We ran DFT-r2SCAN on an O atom (bonded to 2 In, 1 Ga and 1 Zn; 2.79 Å from the defect) at interstitial H (charge -1; as H on metal; nearest metals In at 1.8 Å, In at 2.1 Å, Zn at 2.6 Å, Ga at 3.1 Å and In at 3.2 Å) in amorphous In-Ga-Zn oxide (In:Ga:Zn = 3:1:2) (remark: not checked against measurements; a learned potential made the glass; usually not the lowest form at this charge; without the cell's charged background, about 0.2 eV higher per unit of positive charge; with the core hole its sign may differ) and found that its initial-state O 1s core-level shift (CLS) from the mean O binding energy in the defect-free film is 0.55 eV and its initial-state chemical shift of the O 1s XPS binding energy from the same atom's defect-free value is -0.12 eV.
When the gas-phase reaction GeCl3(NiPr2) → GeCl3(NHiPr) + propene is calculated with CCSD(T)//PBE0-D3(BJ) (remark: not checked against measurements), the ΔH‡_298K for a single step is 277.7 kJ/mol.
We ran scalar-relativistic PBE0 on the Zn–Sr pair (neutral atoms, isolated) (ΔE = E_pair − ΣE_atom, lowest electronic state identified) (remark: not checked against measurements) and found that its pair interaction energy at an interatomic distance of 2 Å is 4.746 eV, its pair interaction energy at an interatomic distance of 2.2 Å is 2.869 eV, its pair interaction energy at an interatomic distance of 2.4 Å is 1.804 eV, its pair interaction energy at an interatomic distance of 2.6 Å is 1.096 eV, its pair interaction energy at an interatomic distance of 2.8 Å is 0.561 eV and its pair interaction energy at an interatomic distance of 3 Å is 0.245 eV.
When gaseous WCl5(PMe3)⁺ (singlet, cation of: pentachloro(trimethylphosphine)tungsten) is calculated with ωB97X-D3(BJ), the widest angle at tungsten between W–Cl and W–P bonds is 172 °.
When the reaction SiH2Cl2(g) → SiH2Cl* + Cl* (dissociative adsorption; SiH2Cl goes to the Ge atom and Cl to the Si atom) at the two atoms of one dimer (bare Si and bare Ge) on otherwise hydrogen-covered Si0.5Ge0.5(001)-(2×1) surface, epitaxially strained to the Si lattice parameter (−2.0%) (lateral cell area of 2.36 nm²) is calculated with transition-state theory on HSE06-D3(BJ)//r2SCAN+rVV10 (remark: r2SCAN+rVV10 missed its lab check on barriers; a barrierless path may exist; one random arrangement of the alloy), the lg(k/s⁻¹), adsorbed state → TS, at 800 °C is 10.9 and the lg(k/s⁻¹), adsorbed state → TS, at 1000 °C is 11.0.
We ran r2SCAN+rVV10 on the etch step (*O)Si(OH)3 + H3PO4(g) → *OH + Si(OH)3(OPO(OH)2)(g) (H3PO4 breaking the last Si-O back bond; once the site has reacted with 1 H2O) on α-quartz SiO2(0001) surface with 9.7 geminal OH groups per nm² (1.44 nm² slab model) and found that its calculated thin-slab bandgap (before the etch step, surface states included) is 6.30 eV, its calculated thin-slab energy gap at the reaction saddle point, taking surface states into account is 6.23 eV and its calculated E_LUMO − E_HOMO of the reacted thin slab (surface states counted, any gas product removed) is 6.23 eV.
When gaseous TaCl3(NH2)⁻ (singlet, anion of: amidotrichlorotantalum) is calculated with ωB97X-D3(BJ), the distance from the Ta centre to the nearest ligand Cl atom is 2.374 Å, the maximum centre-to-ligand Ta–Cl distance is 2.394 Å, the interatomic distance d(Ta-N) is 2.005 Å, the smallest Cl–Ta–Cl bond angle is 93 °, the largest Cl–Ta–Cl bond angle is 174 ° and the smallest angle subtended at tantalum by its chlorine and nitrogen neighbours is 87 °.
We ran transition-state theory with Eckart tunneling on PW6B95-D3(BJ)//ωB97X-D3(BJ) (ωB97X-V for some structures) on the exchange reaction WOF4(g) + Si2H6(g) → WH(O)F3(g) + SiH3SiH2F(g) (remark: not checked against measurements) and found that its common logarithm of the high-pressure limiting rate coefficient in cm³ molecule⁻¹ s⁻¹ at 100 °C is -24.7, its common logarithm of the high-pressure limiting rate coefficient in cm³ molecule⁻¹ s⁻¹ at 200 °C is -22.5, its common logarithm of the high-pressure limiting rate coefficient in cm³ molecule⁻¹ s⁻¹ at 300 °C is -21.0 and its common logarithm of the high-pressure limiting rate coefficient in cm³ molecule⁻¹ s⁻¹ at 400 °C is -19.9.
When the gas-phase dissociative ionization e⁻ + Si(SiH3)Cl3 → SiCl3 + SiH3⁺ + 2 e⁻ is calculated with ωB97M-V//ωB97X-D3(BJ) (remark: not checked against measurements), the 0 K thermochemical threshold energy is 11.33 eV.
We ran r2SCAN+rVV10//rev-vdW-DF2 on SiHCH3* → SiCH3* + H* on the Si-terminated CoSi2(111) surface (remark: not checked against measurements) and found that its energy of reaction with all species adsorbed separately is -0.48 eV.
We ran r2SCAN + T-matrix and Boltzmann transport on the Au_{Si} defect in 3C-silicon carbide (defect conc. 1E20/cm³, zero charge, 3 unpaired e⁻) (remark: this method missed its lab check; leaves out scattering by the defect's spin or reorientation) and found that its average inverse phonon lifetime due to defects at 2 THz is 8.5 ns⁻¹, its average inverse phonon lifetime due to defects at 3 THz is 1200 ns⁻¹, its average inverse phonon lifetime due to defects at 4 THz is 75 ns⁻¹, its average inverse phonon lifetime due to defects at 6 THz is 37 ns⁻¹, its average inverse phonon lifetime due to defects at 8 THz is 64 ns⁻¹ and its average inverse phonon lifetime due to defects at 12 THz is 97 ns⁻¹.
When substrate-free 1L 2H-WSe2 containing an intralayer Co interstitial is calculated with rev-vdW-DF2 (remark: the same atoms are lower as another defect; not checked against measurements), the neutral defect formation energy (hcp cobalt reference) is 3.17 eV.
When gaseous OsOF⁻ (singlet, anion of: fluorooxoosmium) is calculated with ωB97X-D3(BJ), the zero-point energy correction is 0.120 eV.
We ran r2SCAN+rVV10 on a C atom (bonded to 3 H and N; the lower in binding energy of 2 such) of gaseous N,N'-dimethylacetamidine (HMe-amd) (isolated, in vacuum) and found that its smallest bond length d(C–H) is 1.09 Å, its length of the longest carbon–hydrogen bond is 1.10 Å and its C-N bond distance is 1.45 Å.
When gaseous Ru(C2H4)(CO)2 (name: dicarbonyl(ethylene)ruthenium) is calculated with ωB97M-V//ωB97X-D3(BJ) (remark: not checked against measurements; unsure, as CCSD(T) disagrees), the adiabatic ionisation energy is 6.95 eV.
When the band of the antisymmetric N-H stretch of weakly hydrogen-bonded NH2 bonded to Si (2 modes per cell) at the reacting site after the step N-MoF5* + N2H4 → N-MoF4(NHNH2)* + HF (earlier: MoF6 binds at N-H and loses F as HF; one surface proton had also moved) on (0001)-oriented β-Si3N4 with 6.0 NH2 and 6.0 NH surface species per nm² (A_cell = 1.5 nm²) is calculated with r2SCAN+rVV10 (remark: such values missed their lab check in r2SCAN+rVV10; the product may have lower forms), the mean harmonic wavenumber weighted by IR intensity is 3601 cm⁻¹ and the harmonic wavenumber ν̃ of the deuterated analogue (D instead of H) is 2655 cm⁻¹.